Calculated properties

chalcopyrite GeP2Zn by phonons at Γ and the response to a field (r2SCAN+rVV10) -> static dielectric constant used in AMSET 12.1, effective energy of the polar optical phonons 46 meV
CCdMo2 (P6_3/mmc) by DFT (r2SCAN) -> 300 K resistivity of 8-nm-wide square nanowires from r2SCAN, corrected for spin-orbit interaction where applicable 46.2 uOhm cm, Drude relaxation time at 300 K (r2SCAN, with any spin-orbit correction) 6.3 fs, Ziman resistivity ρ_e-ph at T = 77 K (r²SCAN plus SOC correction, if any) 5.18 uOhm cm, ω_p (r2SCAN + SOC correction, if any) 4.27 eV, phonon-limited TCR at 300 K (r2SCAN, including any SOC correction) 0.412 % per K, ρ_max/ρ_min over directions (r2SCAN, SOC-corrected where applicable) 1.74
B2Co2Y (I4/mmm) by DFT (r2SCAN) -> density 6.46 g/cm3, ΔE vs. competing phases -48 meV atom⁻¹, atomization energy per atom 5.72 eV per atom, density of states at the Fermi level 0.30 per eV per atom
wurtzite LaN by G0W0 with spin-orbit coupling -> theoretical energy band gap 2.42 eV
LiAgO (I4/mmm) by HSE06 with spin-orbit coupling where it matters, averaged at 300 K, over all directions -> average hole effective mass (HSE06) 1.98 m_0
(001)-oriented Cu3SiTe4 surface (I-42m) by DFT (r2SCAN) -> surface energy γ 0.37 J/m2
KScS2 (R-3m) by r2SCAN+rVV10 -> maximum eigenvalue of the hole effective-mass tensor 4.28 m_0, energy separation between the highest and second-highest valence bands at the VBM k-point 0.00 eV, minimum splitting between the top two valence bands near the VBM 0.00 eV, magnitude of the exchange splitting of the valence band edge 0.00 eV
LiNb2O5 (P1) by DFT (r2SCAN) -> maximum local moment m_max 0.37 μB, saturation magnetisation μ_0M_s 0.00 T
(10-10)-oriented Hf6N surface (P-31m) by DFT (r2SCAN) -> work function 3.15 eV
Hf3CBi (Pm-3m) by r2SCAN+rVV10 -> heat of formation -0.26 eV per atom
Hg2P4SiSn (I-4) by hybrid DFT (HSE06) -> volume 23.1 Å3/atom
HgIn2S4 thiospinel by r2SCAN with the gap of HSE06, with independent particles -> k_film(532 nm) 0.26, film n at 532 nm 2.98
AlBa2F11V2 (P3_2), temperature: 100 by Boltzmann equation in r2SCAN+U -> average frequency-normalised phonon broadening at 100 K from r2SCAN+U Boltzmann transport calculations 1.55 %, κ_C/(κ_P + κ_C) at T = 100 K (r2SCAN+U phonon BTE) 17.57 %
Hf2PdSb3 (P-4m2), gap: HSE06, wavelength: 248, period: 100, width: 30, height: 150 by PBEsol, with independent particles -> film n at 248 nm 2.03, k_film(248 nm) 2.94
In5Y3 (Cmcm) by PBEsol with the coupling to phonons -> linear specific heat coefficient 12.55 mJ/(mol K²)
HgMg3Te4 (P-43m) by derived from AMSET without the carriers' screening of phonons (r2SCAN's bands fitted to HSE06's, with spin-orbit coupling), and from the phonons' Boltzmann equation (r2SCAN+rVV10) -> ZT_max (n-type, T = 600 K, κ_ph scaled from 300 K) 0.271